We ran r2SCAN shifted to the HSE06 gap on monoclinic CsAuH4 [C2/c] and found that its refractive index at 589 nm (at 7° from c) is 1.70, its refractive index at 589 nm (along b) is 1.77 and its refractive index at 589 nm (nearly perpendicular to the bc plane) is 1.82.